Calculated properties

Zn4SSe2Te (Amm2) by PBE+D3(BJ) -> hole effective mass (harmonic mean over directions) 0.240 m_e